Simulation summary

The neutral niobium vacancy (site 4 of 4) in Ta$_2$Nb$_4$C$_3$ [Cm] (27 atoms per supercell, pure elements as reference) was studied in optB88-vdW (remark: doubtful: it includes the strain energy of another functional's geometry), where its formation energy equals 4.3 eV. Phosphorus on the oxygen site in hematite (Fe$_2$O$_3$) (with 16.7% phosphorus) was studied in r²SCAN, where its spin polarisation near the Fermi level equals -55.03 %, its net spin moment of the cell equals 9.036 μB and its largest spin moment on one atom equals 3.434 μB. Within PBEsol, D024 HfPd3 [P63/mmc] is found to have a density of states within about 0.4 eV of the Fermi level of 0.152 states/eV per atom. A (010) film of PbCO3 (about 8 Å thick, with Se for the outermost O) was studied in HSE06@PBE, where its calculated smallest direct gap equals 2.728 eV. Within LDA, the (001) surface of rutile TiO2 [P42/mnm] (4.4 Å film) is found to have an electron affinity of 4.2 eV. Measurements on TiO2 (rutile, P42/mnm) find an electron affinity of 3.9 eV (approximate). the MnP-type PdGe (001) surface [Pnma] (12.7 Å thick) was studied in PBE, where its density of states within about 0.2 eV of the Fermi level equals 0.488 states/eV per atom. zinc-blende ZnS was studied in Stillinger-Weber (force field), where its shear modulus (Hill average) equals 21.85 GPa, its Young's modulus (Hill average) equals 60.01 GPa, its elastic constant C11 equals 104.6 GPa, its elastic constant C12 equals 66.21 GPa, its elastic constant C44 equals 23.82 GPa and its Poisson's ratio (Hill average) equals 0.373. As measured, ZnS (F-43m) has a shear modulus of 31.5 GPa (cubic), a Young's modulus of 73.8 GPa (multispectral grade, hot isostatically pressed), a C11 of 104 GPa (cubic, single crystal), a C12 of 65.3 GPa (zincblende, 300 K), a C44 of 44.83 GPa (zinc blende) and a Poisson's ratio of 0.318 (zincblende, polycrystal, CVD multispectral grade). the TaRuN (100) surface [P4/nmm] (6.0 Å thick) was studied in PBE, where its surface energy equals 2.6 J/m2. Hafnium on the tin site in Heusler LiAg$_2$Sn [Fm$\bar{3}$m] (1 of 8 replaced) was studied in rSCAN, where its density of states within about 0.4 eV of the Fermi level equals 0.277 states/eV per atom. Within PET-OMAD-S (machine-learned potential), the neutral sulfur vacancy in TaWS$_2$Se$_2$ [P$\bar{6}$m2] (24 atoms per supercell, pure elements as reference) (remark: doubtful: it includes the strain energy of another functional's geometry) is found to have a formation energy of 3.6 eV. the rock-salt CsF (110) surface [Fm$\bar{3}$m] (4.3 Å thick) was studied in PBE+D3 (remark: doubtful), where its calculated band gap equals 5.2 eV. In the lab, bulk CsF (Fm-3m) shows a band gap of 10.0 eV. Within PBEsol, HfGeSi$_4$N$_8$ [Pm] is found to have a formation energy of -1.0 eV/atom.